Computed values

Crystal	Symmetry	Case	Method	Remark	Result
Ga1 Ti3	No. 223	neutral point defect H_i, 32-atom cell	DFT-r2SCAN	-	mean density of states in a window of roughly ±0.4 eV centred on E_F 1.221 states/eV per atom
tetragonal zircon BiVO4	No. 141	-	DFT-PBEsol	-	C44 35.54 GPa; Poisson's ratio (Hill) 0.362; polycrystalline longitudinal elastic wave velocity v_l 5.203 km/s; v_t (polycrystal) 2.423 km/s; Debye temperature (elastic) 335.1 K
2H-TaS2	No. 194	point defect As_Ta, 1 in 8	HSE06+D3(BJ)	-	energy of substitution 4.7 eV
C6 Si5 W1	No. 25	-	GFN1-xTB (tight binding)	-	mean density of states in a window of roughly ±0.4 eV centred on E_F 0.153 states/eV per atom
C2 Ga1 Ge1 Hf4(11-20) surface	No. 187	6.5 Å film	MACE-MPA-0 (machine-learned potential)	-	surface energy per unit area 1.9 J m⁻²
InAl4As3Sb2	Cm	neutral As-on-Al antisite (next to 2 As and 2 Sb), 30-atom cell	DFT-PBEsol	-	theoretical largest E_g near the Fermi energy 0.495 eV; theoretical gap between the highest occupied and lowest unoccupied levels 0.495 eV
Bi1 Br6 Hg1 Rb1(11-20) surface	No. 149	11.0 Å film	DFT-HSE06	-	CBM depth below vacuum 3.5 eV
Al3 As2 B3 P4	No. 156	neutral point defect Vac_B (next to 4 P), 48-atom cell, from the pure elements	DFT (LDA)	doubtful: it includes the strain energy of another functional's geometry	formation energy 1.9 eV